Calculated properties

Task: estimate the r2SCAN meta-GGA result for an O atom (bonded to 2 In and 1 Ga at 1.84 to 2.13 Å) (the higher in coupling of 2 such) in amorphous In-Ga oxide (In:Ga = 1:2) (defect-free, quenched sample 8) (remark: such values missed their lab check; a learned potential made the glass).
Answer: quadrupole coupling C_Q of ¹⁷O 6.09 MHz and field-gradient asymmetry η 0.38

Q: What does LAK on r2SCAN geometries give for an O atom (bonded to 1 In, 1 Ga and 2 Zn; 3.48 Å from the defect) at interstitial H (charge +1; as a hydroxyl; nearest metals Zn at 2.4 Å, In at 2.6 Å, In at 2.7 Å, Zn at 2.9 Å and Zn at 3.0 Å) in amorphous In-Ga-Zn oxide (In:Ga:Zn = 1:1:2) (remark: such values missed their lab check; a learned potential made the glass)?
A: The quadrupole coupling C_Q of ¹⁷O is -1.38 MHz.

Task: estimate the HSE06 on r2SCAN geometries result for an O atom (bonded to 2 In, 1 Ga and 1 Zn at 1.91 to 2.40 Å) in amorphous In-Ga-Zn-O (In:Ga:Zn = 10:1:1) (pristine, quenched model 7) (remark: such values missed their lab check; a learned potential made the glass).
Answer: quadrupole coupling C_Q of ¹⁷O -2.45 MHz

Task: estimate the HSE06 on r2SCAN geometries result for an O atom (bonded to 2 In and 2 Zn; 2.98 Å from the defect) at an O vacancy with one H 2.2 Å away (charge -1; as H on metal; the missing O was bonded to 1 In, 1 Ga and 1 Zn; the metals nearest to the vacant site are In at 1.6 Å, Ga at 1.7 Å, Zn at 2.5 Å, Zn at 2.7 Å and Ga at 3.7 Å) in InGaZnO₄ (amorphous) (remark: such values missed their lab check; a learned potential made the glass; metals trap two of the electrons, and in HSE06 such forms are almost never as stable as charge +1; the sign means little, as η is near 1).
Answer: quadrupole coupling C_Q of ¹⁷O -1.09 MHz